Calculated properties

formula	case	functional	remark	stable charge state throughout the Si band gap [e]
interface between SiO₂ and Si(110)	Si dangling bond (backed by three Si, a centre of the Pb family) with added F near the interface, 0.9 Å from interface 2 on the Si side	HISS	one site in one model; shallow levels aren't counted; a lower structure may be missing	0.00